r2SCAN on r2SCAN+rVV10 geometries gives a free-standing (001) film of 6 cation layers cut from polar orthorhombic (Pca21) HfO2 (polar axis c, 1×2 cell, with 2 × (OH⁻ added on the positive face and H⁺ added on the negative face), doped with 1 N for O and 1 F for O per 52 Å² cell, dopants in the outermost cation layer at the polarization's positive face) (remark: not checked against measurements; includes a lasting rearrangement of the host) a solution energy of N taking up HF and NH3 and giving off H2O of 0.178 eV per N.